{"compound": "RuCoSi2", "space_group": "P21, no. 4", "method": "PET-OMat-S (machine-learned potential)", "remark": "without LO-TO splitting", "highest zone-center phonon [cm-1]": 442}